DFT results

| formula | symmetry | method | remark | calculated band gap [eV] |
|---|---|---|---|---|
| Ba<sub>2</sub>SrTeO<sub>6</sub> | Fm-3m, no. 225 | DFT-HSE06 | - | 5.31 |
| BaLaCuTeS2 | Cmcm | DFT-HSE06 | - | 1.66 |
| KNaCuP | P21/m | DFT-HSE06 | - | 1.50 |
| LaAu<sub>5</sub>Ge<sub>2</sub> | Immm, no. 71 | DFT-HSE06 | - | 0.00 |
| Rb<sub>3</sub>AgNp<sub>2</sub>O<sub>9</sub> | P-3m1, no. 164 | DFT-HSE06 | - | 2.17 |
| potassium dichloroargentate | Cmcm, no. 63 | r2SCAN+rVV10 | - | 2.61 |
| Mo<sub>2</sub>O<sub>2</sub>(PO<sub>4</sub>)(P<sub>2</sub>O<sub>7</sub>) | P-1, no. 2 | DFT-HSE06 | - | 0.98 |
| Rb<sub>4</sub>CdSi<sub>2</sub>O<sub>7</sub> | P-1, no. 2 | DFT-HSE06 | - | 3.89 |
| LiTlZnTe<sub>2</sub> | C2/m, no. 12 | DFT-HSE06 | - | 1.90 |
| Ca<sub>3</sub>Mg<sub>3</sub>In<sub>2</sub>Ga | P-62m, no. 189 | DFT-r2SCAN | - | 0.00 |
| Na<sub>2</sub>PmBiS<sub>4</sub> | P2/m, no. 10 | DFT-HSE06 | 4f levels left out | 2.64 |
| Hf<sub>3</sub>TiN<sub>2</sub> | Amm2, no. 38 | DFT-HSE06 | - | 0.00 |
| NaH<sub>2</sub>PO<sub>4</sub>·H<sub>2</sub>O | Pna2<sub>1</sub>, no. 33 | DFT-HSE06 | - | 7.15 |
| Cs5AsS4Cl2 | Amm2 | DFT-HSE06 | - | 3.41 |
| Y2CuSi | Amm2 | DFT-r2SCAN | - | 0.00 |
| Li4PmHo3Te8 | R-3m | DFT-HSE06 | 4f levels left out | 1.50 |
| MgHBr | Pbca, no. 61 | DFT-HSE06 | - | 5.19 |
| zinc hypophosphite | Pmma, no. 51 | GW (G0W0@r2SCAN) | - | 7.39 |
| SnSiSe3 | P21/c | DFT-HSE06 | - | 2.21 |
| strontium dichromate | P4<sub>2</sub>/nmc, no. 137 | DFT-HSE06 | - | 3.92 |
| La2RhGa2 | C2/m | DFT-r2SCAN | - | 0.00 |
| MgCoTeO6 | P-31c | DFT-HSE06 | - | 2.67 |
| CeNi<sub>5</sub>Si<sub>2</sub> | Immm, no. 71 | DFT-r2SCAN | - | 0.00 |
| Zr<sub>4</sub>SiC<sub>2</sub>Sb | P-6m2, no. 187 | DFT-r2SCAN | - | 0.00 |